DFT results

hexafluorobutadiene adsorbed on bare Si(100), with buckled dimers (p(2×2)), undissociated, 0.85 molecules/nm²
functional: r2SCAN+rVV10
adsorption-induced deformation energy of the surface: 1.47 eV
adsorbate distortion energy: 7.22 eV
E_int between the deformed adsorbate and surface: -12.12 eV
nonlocal dispersion contribution to the adsorption energy: -0.42 eV

O2 adsorbed on amorphous SiO2 with 2.1 OSiMe3 and 2.1 OH per nm², coverage 0.69 per nm², intact
functional: r2SCAN+rVV10
remark: one small patch, and a learned potential made the glass; the surface is metastable, as it has a lower form; at best metastable, as a reacted form is lower in r2SCAN+rVV10
adsorption-induced deformation energy of the surface: 0.00 eV
adsorbate distortion energy: 0.00 eV
E_int between the deformed adsorbate and surface: -0.19 eV
nonlocal dispersion contribution to the adsorption energy: -0.12 eV
change in zero-point energy upon adsorption: 0.01 eV
highest-frequency harmonic mode of the adsorbate: 1619 cm⁻¹